Calculated properties

Compound; Symmetry; Method; Result
triclinic Cu3Cr4P6O24; P-1; r2SCAN+U; "oxygen 2p occupation number per atom 5.1; O 2p-band center vs. VBM (occupied states) -3.86 eV"
orthorhombic UCrLiSe4; Imma; r²SCAN; "μ_0M_s 0.34 T; spin polarisation P(EF) 100 %"
Mg2V3O8; P63mc; r2SCAN+U; electron effective mass 4.20 m_e
cubic Pd21Ce2Si6; Fm-3m; r²SCAN; density of states at the Fermi level 0.56 per eV per atom
orthorhombic NbY3N4; Cmmm; r²SCAN; "yttrium 4d occupation number per atom 1.6; yttrium 4d band centre (filled states only, Fermi level at zero) -3.86 eV; niobium 4d occupation number per atom 3.2; niobium 4d band centre (filled states only, Fermi level at zero) -3.84 eV; nitrogen 2p occupation number per atom 4.1; nitrogen 2p band centre (filled states only, Fermi level at zero) -4.10 eV"
hexagonal AlAuMn; P6_3/mmc; r²SCAN; "reflectance at a wavelength of 450 nm 56 %; reflectance at a wavelength of 550 nm 53 %; reflectance at a wavelength of 633 nm 52 %; reflectance at a wavelength of 650 nm 52 %"
MgHfZrIn; P4/nmm; r²SCAN; "reflectance at a wavelength of 450 nm 58 %; reflectance at a wavelength of 550 nm 61 %; reflectance at a wavelength of 633 nm 60 %; reflectance at a wavelength of 650 nm 60 %"
rhombohedral Ti4MgSe8; R-3m; r²SCAN; atomic volume 22.4 Å^3/atom
K2MgInCl6; R-3m; r2SCAN+rVV10; "energy above the hull (EAH) 95 meV per atom; atomisation energy per atom 3.35 eV atom⁻¹; crystal density 2.42 g/cm³"
tetragonal Ni5Ti3; P4/mmm; r²SCAN; "lightness in the CIE L*a*b* color space 77; color coordinate a* -1; CIELAB b* (+ yellow, − blue) -5; CIELAB chroma 5"
triclinic Ca3Sr4Ba5; P-1; r²SCAN; B0 11 GPa
YNi2Rh3; P6/mmm; r²SCAN; heat of formation -0.36 eV atom⁻¹
NaGe2VO6; C2/c; r2SCAN+U; B0 98 GPa
monoclinic ordered In0.5GaAl0.5O3; C2/c; r²SCAN; stiffness coefficient c46 17.8 GPa
rhombohedral Cr3Al2CuSe8; R3m; HSE; calculated band gap Eg 1.52 eV
monoclinic RuK2F8; C2/m; r²SCAN; heat of formation -2.26 eV atom⁻¹
tetragonal GaRuSc2; P4/mmm; r²SCAN; heat of formation -0.71 eV atom⁻¹
Ba3Au2Al2; Immm; r²SCAN; calculated SOC-corrected band gap 0.00 eV
rhombohedral Au4Ag2CaGe; R-3m; r²SCAN; "spectral position of the reflectivity minimum 520 nm; reflectance at the dip minimum 66 %"
trigonal MoTlRbBr6; P-31c; HSE; calculated band gap Eg 1.05 eV
monoclinic ScBi2Na3S6; C2/m; r²SCAN; "conduction-band density-of-states effective mass 1.3 m_e; Nc at room temperature 3.8e+19 per cm³; energy distance from the lowest conduction band to the next 0.53 eV; hole effective mass 0.58 m_e; valence band DOS mass 1.1 m_e; NV (300 K) 2.8e+19 per cm³"
tetragonal ZnIr3Y2Ge4; P-4m2; r²SCAN; heat of formation -0.71 eV atom⁻¹
tetragonal GaCuCaGe2; I-4m2; r²SCAN; "lightness in the CIE L*a*b* color space 79; color coordinate a* -5; CIELAB b* (+ yellow, − blue) -1; CIELAB chroma 5"
cubic FeMg6O8; Fm-3m; r2SCAN+U; valence-band separation Ev1 − Ev2 within the VBM spin channel 0.58 eV
triclinic PuPbAg2Br8; P-1; r2SCAN+U; heat of formation -1.06 eV atom⁻¹
ZrCuAl2; P4/mmm; r²SCAN; "reflectance at a wavelength of 450 nm 46 %; reflectance at a wavelength of 550 nm 44 %; reflectance at a wavelength of 633 nm 44 %; reflectance at a wavelength of 650 nm 45 %"
tetragonal MgFr3H5; I4/mcm; r2SCAN + SOC; "SOC-induced valence-band spin splitting 0.00 meV; valence-band spin-splitting constant 0.00 eV Å; conduction-electron spin splitting 0.00 meV; k-linear conduction-band spin-splitting coefficient 0.00 eV Å"
tetragonal GaNi5Mg2B2; P4/mbm; r²SCAN; "partial DOS of Ni 3d states at EF per eV and Ni atom 0.73; partial DOS of Ga 4s states at EF per eV and Ga atom 0.052; partial DOS of Ga 4p states at EF per eV and Ga atom 0.32; partial DOS of B 2p states at EF per eV and B atom 0.47"
Ti4CuAu; P4/mmm; r²SCAN; "volume-normalized absorption cross section of a small nanosphere in water (400–700 nm) 15 μm²/μm³; volume-normalized absorption cross section of a small nanosphere in water (700–1350 nm) 3.9 μm²/μm³"
orthorhombic HgGeSe; Pmn2_1; r2SCAN+rVV10; "conduction-band density-of-states effective mass 0.64 m_e; Nc at room temperature 1.3e+19 per cm³; energy distance from the lowest conduction band to the next 0.00 eV; hole effective mass 0.53 m_e; valence band DOS mass 1.6 m_e; NV (300 K) 5.2e+19 per cm³"
orthorhombic Th2Cu3K3S7; Cmcm; r²SCAN; "potassium 3p occupation number per atom 6.0; K 3p-band center vs. VBM (occupied states) -14.14 eV; copper 3d occupation number per atom 9.7; Cu 3d-band center vs. VBM (occupied states) -1.88 eV; thorium 6d occupation number per atom 2.3; thorium 5f occupation number per atom 0.7"
triclinic C22H22I8N4S4; P-1; r2SCAN+rVV10; "sulfur 3p occupation number per atom 3.8; S 3p-band center vs. VBM (occupied states) -3.12 eV; iodine 5p occupation number per atom 5.2; I 5p-band center vs. VBM (occupied states) -1.38 eV"